Simulation summary

AlSrSi in P6̄m2, gap: HSE06, wavelength: 365, period: 100, width: 30, height: 150 by Meep, on PBEsol -> wire-grid PER at 365 nm 36.0 dB, optical transmission through the wire-grid polarizer (WGP) at 365 nm 64 %
Nb2NiAs in P21/m by DFT-r2SCAN -> rms group velocity of electrons at the Fermi energy 3.21 10⁵ m/s, unscreened plasma frequency along a 3.05 eV, plasma frequency along the b axis 3.70 eV, ωp,c 2.60 eV
Sr3Ir in Cmcm by r2SCAN, from the Fermi surface -> average unscreened plasma frequency 2.57 eV
SnHgAg₂Te₂Se₂ in C2 by r2SCAN+rVV10 -> atomic volume 30 Å³ per atom